Computed values

orthorhombic PtPdSi2 (space group Pmc2_1), uniaxial [001] strain of -2% by revTPSS => electronic density of states near the Fermi level (within about 0.2 eV) 0.251 states/eV per atom
FeCoSi4 (space group R-3m), -2.4% biaxial strain in the (0001) plane by PBE => electronic density of states near the Fermi level (within about 0.2 eV) 0.600 states/eV per atom, mean in-plane stress (negative in compression) -5.406 GPa